Simulation summary

compound, space group, method, remark, heat of formation [eV atom⁻¹]
rhombohedral CuTeAsSe, "R3m, No. 160", RPA@r2SCAN, -, 0.00
TaFeAgO6, P312, DFT-r2SCAN, -, -1.62
orthorhombic Al2Cu2AgIr3, "Pmmm, No. 47", MACE-MPA-0 (machine-learned potential), -, -0.30
hexagonal CuTaSi, "P6_3/mmc, No. 194", DFT-PBEsol, -, -0.28
BaPbHgO2Cl2, Cm, vdW-DF-C09, -, -1.79
tetragonal Al2Ag2TaGe, "I4/mmm, No. 139", WC, doubtful: it includes the strain energy of another functional's geometry, -0.02
rhombohedral Al2In2P3Sb, "R3m, No. 160", DFT-r2SCAN, -, -0.38
Hg3Mg5S7Se, P3m1, BEEF-vdW, doubtful: it includes the strain energy of another functional's geometry, -0.93
Ga3SbN2As2, Pm, rSCAN, doubtful: it includes the strain energy of another functional's geometry, -0.13
Mg6SiGe3, Cm, SevenNet-l3i5 (machine-learned potential), -, -0.10
rhombohedral MoNb2ZrB4, "R-3m, No. 166", PET-OMAD-S (machine-learned potential), -, -0.47
monoclinic AuScPbSe3, "P2_1/m, No. 11", DFT-r2SCAN, -, -0.99
tetragonal CdMg2Te3, "I4/mmm, No. 139", DFT-r2SCAN, -, -0.78
ScHf3C2Te2, P3m1, MACE-MPA-0 (machine-learned potential), -, -0.92
monoclinic ordered Mo0.5W2.5Ta, "Pm, No. 6", MS-PBEl, doubtful: it includes the strain energy of another functional's geometry, -0.08
Ca3Mg2Cu2As4, P-3m1, SevenNet-l3i5 (machine-learned potential), -, -0.87